Computed values

CCSD(T)//ωB97X-D3(BJ) run on gas-phase electron–ReO2Cl3 collision process yielding the ReO2Cl2⁺ fragment ion, a neutral Cl atom and 2 free electrons (remark: not checked against measurements; some of this molecule's thresholds have a large triples correction) finished: thermochemical threshold energy at 0 K = 10.78 eV
HISS run on beta-gallia, fluorine–vacancy defect pair (F_O–V_Ga), on the Ga site with 4 O neighbours at a mean 1.84 Å and the O site with 3 Ga neighbours at a mean 1.91 Å, net spin 1 μB at charge -1 and 0 μB at charge -2, in a metastable form at charge -1 (remark: such values missed their lab check) finished: relaxation energy (charge -1, from the geometry of charge -2) = 1.43 eV, Huang Rhys factor (charge -1, from the geometry of charge -2) = 35, effective phonon energy (charge -1, along the -1/-2 configuration coordinate) = 36 meV, relaxation energy (charge -2, from the geometry of charge -1) = 1.53 eV, Huang Rhys factor (charge -2, from the geometry of charge -1) = 34, effective phonon energy (charge -2, along the -1/-2 configuration coordinate) = 40 meV